Simulation summary

r²SCAN run on Ta5Mn (space group P4/mmm) finished: Fermi-level DOS including spin-orbit effects = 0.84 per eV per atom, cohesive energy including spin-orbit coupling = 6.80 eV atom⁻¹
r2SCAN+rVV10 run on Rb3PtP2 (space group C2/c) finished: Fermi-level DOS including spin-orbit effects = 0.13 per eV per atom, cohesive energy including spin-orbit coupling = 3.03 eV atom⁻¹